First-principles data

| Crystal | Space group | Method | Volume [Å^3/atom] |
|---|---|---|---|
| Ga2Al2PNSb2 | P2 | optB86b-vdW | 21.5 |